Calculated properties

| Formula | System | Theory | Remark | Ligand uptake energy (negative = exothermic) [eV] |
|---|---|---|---|---|
| fluorine-terminated m-ZrO2(-111) with a F surface density of 18.0 nm⁻² | reaction Zr* + CH3CN(g) → Zr(CH3CN)* at a top Zr atom (originally bonded to 6 F; already out on the surface, 6.4 Å from its lattice site), surface: rebuilt, cell area: 1.33 nm² | RPBE//r²SCAN+rVV10 | not checked against measurements; includes a rearrangement of the surface; the surface has many rebuilt forms, and lower ones may exist; the surface is metastable, as it has a lower form | -0.12 |